First-principles data

crystal & system & theory & remark & result \\
\hline
the reaction SiHN(C(CH3)(NCH3))(CH3)* → Me-amd* + SiH* on Ru(10-11) & Me-amd: N,N'-dimethylacetamidinate & optB88-vdW//rev-vdW-DF2 & the same calculation in rev-vdW-DF2 missed its lab check & barrier height from the adsorbed reactant to the transition state 0.36 eV \\
the reaction CH3CCHC* → CH2CCHC* + H* on Ni/Si-terminated NiSi(010) (axes b < a < c) & - & r²SCAN+rVV10//rev-vdW-DF2 & the same calculation in rev-vdW-DF2 missed its lab check & barrier height from the adsorbed reactant to the transition state 1.01 eV \\
the reaction CH2CH* → CH2C* + H* on Ni(111) & - & r²SCAN+rVV10//rev-vdW-DF2 & the same calculation in rev-vdW-DF2 missed its lab check & barrier height from the adsorbed reactant to the transition state 0.35 eV \\
CNH(ads) → CN(ads) + H(ads) on Si-terminated Mo$_{3}$Si(110) & - & r²SCAN+rVV10//rev-vdW-DF2 & the same calculation in rev-vdW-DF2 missed its lab check & barrier height from the adsorbed reactant to the transition state 0.86 eV \\
dissociation of adsorbed AlHF into adsorbed AlF and H on the Al/Co-terminated CoAl(110) surface & - & RPBE//rev-vdW-DF2 & - & barrier height from the adsorbed reactant to the transition state 0.01 eV \\
reaction Sc(CH3NC(CH3)NCH2)(Me-amd)2* → Sc(Me-amd)2* + CH3NC(CH3)NCH2* on Al/Sc-terminated Al3Sc(111) & Me-amd: N,N'-dimethylacetamidinate & RPBE//rev-vdW-DF2 & the barrier may be too low, as DFT didn't follow the whole path & barrier height from the adsorbed reactant to the transition state 0.47 eV \\
reaction Mo((CH3)3CN)2(HN(CH3)2)(N(CH3)2)N* → Mo((CH3)3CN)2(N(CH3)2)N* + HN(CH3)2* on Mo/N-terminated β-Mo2N(001) & - & optB88-vdW//rev-vdW-DF2 & the same calculation in rev-vdW-DF2 missed its lab check; only an estimate, as no saddle converged; the top lies below the separated reactants or products & barrier height from the adsorbed reactant to the transition state -0.06 eV \\
fragmentation of adsorbed CH$_{2}$NH into CH$_{2}$ and NH adspecies on Si-terminated TaSi$_{2}$(10-12) & - & rev-vdW-DF2 & this method missed its lab check; the surface itself rearranges & barrier height from the adsorbed reactant to the transition state 0.97 eV; E$_{a}$,app (from the gas-phase reactant) -1.08 eV \\